At the r2SCAN level, Co17Sc2C2 in C2/m, #12 shows a Co–C nearest-neighbor distance of 1.86 Å, a minimum Co–Co interatomic distance of 2.35 Å and a Sc–C nearest-neighbor distance of 2.35 Å.

According to HSE06, Rb2MnSeS2 in C2/m has a calculated bandgap of 1.1 eV.

According to r2SCAN, Rh5Zr2Si in Pbam, #55 has a Zr 4d contribution to N(EF) in states per eV per Zr atom of 0.15, a Rh 4d contribution to N(EF) in states per eV per Rh atom of 0.54 and a Si 3p contribution to N(EF) in states per eV per Si atom of 0.14.

According to r2SCAN, V2Fe3Ni4 in C2/m has a minimum Ni–Ni interatomic distance of 2.49 Å and a V–Fe nearest-neighbor distance of 2.50 Å.

According to r2SCAN+rVV10, Pa2Tl3RbSe6 in C2/m, #12 has a per-atom electron population of the occupied Rb(4p) states of 6.0, a Rb 4p-band center vs. VBM (occupied states) of -11.21 eV, a per-atom electron population of the occupied Tl(6s) states of 1.9, a Tl 6s-band center vs. VBM (occupied states) of -5.43 eV, a per-atom electron population of the occupied Tl(6p) states of 0.9 and a per-atom electron population of the occupied Pa(6d) states of 2.4.

At the r2SCAN+rVV10 level, KHPo in Pm, #6 shows a Bader partial charge averaged over K sites of 0.79 e, a Bader partial charge averaged over H sites of -0.04 e and a Bader partial charge averaged over Po sites of -0.75 e.

According to r2SCAN, Au2Cu4La3 in C2/m, #12 has a shear modulus of 18.8 GPa, a Young's modulus E of 52.1 GPa, a Poisson ratio of 0.39, a volumetric mass density of 8.95 g/cm3, a bulk modulus (K) of 74.8 GPa and an A^U of 0.44.

At the r2SCAN level, PdNa2P in Cmcm, #63 shows a μ_0M_s of 0.054 T and a spin polarisation P(EF) of -21 %.

At the r2SCAN level, NiIr3 in R-3m shows an absolute value of the spin moment μS at the Ni site (SOC included) of 0.64 μB and a total ms (with SOC) of 0.73 μB per formula unit.

At the r2SCAN level, Sc7C5 in C2/m shows an average interband contribution to Im(ε) in the 800–2500 nm range of 7.7.

According to r2SCAN+rVV10, MgCd5P2Cl6 in P-3m1 has a calculated smallest direct gap of 2.80 eV.

At the r2SCAN level, PtMg in P4/mmm, #123 shows a ρλ product along the least favorable axis of 16.3 ×10⁻¹⁶ Ω m².